Calculated properties

The (001) facet of tetragonal Nb4O5 (P42/nmc) (film 9.6 angstroms in thickness) was studied in r²SCAN+SOC (remark: doubtful: it includes the strain energy of another functional's geometry), where its surface energy equals 2.1 J m⁻².
Within MACE-MPA-0 (machine-learned potential), tetragonal HfTi4C5 (I4/m) is found to have a frequency of the lowest Γ-point optical mode (negative values denote imaginary frequencies) of 202.5 1/cm.
Within PET-MAD-S 1.6 (machine-learned potential), the (001) facet of monoclinic Pd2InSb (P21/c) (film 9.2 angstroms in thickness) is found to have a surface energy of 1.2 J m⁻².
A (100) slab of HfMn2P2 (≈8-Å-thick layer with the outermost Mn substituted by Cr, indices in the ordered crystal's lattice basis) was studied in r2SCAN, where its density of states within about 0.2 eV of the Fermi energy equals 0.431 states/eV per atom, its degree of spin polarisation around EF equals 19.59 % and its largest local spin magnetic moment μ_spin equals 3.041 Bohr magnetons.
Hg4Zn3Cd3S6Te4 (Cm) was studied in SevenNet-0 (machine-learned potential), where its formation energy per atom equals -0.4 eV/atom.
The (100) surface of Ba3Pt7Ga2 (C2/m) (9.2 Å film) was studied in r2SCAN, where its mean nearest-neighbour (NN) spacing equals 2.712 angstrom, its geometric slab thickness excluding atomic radii equals 7.999 angstrom and its minimum nearest-neighbour distance equals 2.485 angstrom.
Within r²SCAN+SOC, orthorhombic Ga7AsSb6 (Imm2) is found to have a calculated energy separation between the highest filled and lowest empty states of 0.116 eV.
Within r²SCAN+SOC, the (10-10) surface of Zr2CuZn6 (P-3m1) (9.3 Å film) is found to have a calculated energy gap of 0.0 eV.